formula	space group	system	method	result
MgNiO2	#131	-	r2SCAN+U	density 5.20 g/cm³; energy above competing phases -3 meV/atom
TlBi3Te2I6(10-1) surface	#2	-	r2SCAN+rVV10	surface energy 0.17 J/m2
CoBe8Ga	#166	spin-orbit: if heavy	phonons alone in r2SCAN, at 300 K	phonon-limited resistivity at 300 K 27.28 μΩ cm; mean free path of electrons at 300 K in r2SCAN, with any correction for spin-orbit coupling 6.0 nm
CsGaHf2O6	Immm	-	r2SCANh	computed least direct gap 5.50 eV; density 6.65 g/cm³; energy above competing phases 96 meV/atom